Calculated properties

crystal & case & method & remark & IR intensity per cell summed over both in-plane directions [km/mol] \\
\hline
OH-terminated α-cristobalite SiO₂(101) with 4.9 single Si-OH groups per nm² & band of the O-H stretch of weakly hydrogen-bonded OH bonded to Si (the lower in wavenumber of 2 such; 2 modes per cell) at the reacting site before the step Ru(chd)(CO)3 → Ru(chd)(CO)2* + CO (chd = 1,3-cyclohexadiene), simulation cell of 1.6 nm² & PBEsol & not checked against measurements; rough, from few k-points & 1000 \\